Calculated properties

rhombohedral NaLiYScSeS3 in R-3m by r2SCAN => computed E_g 1.85 eV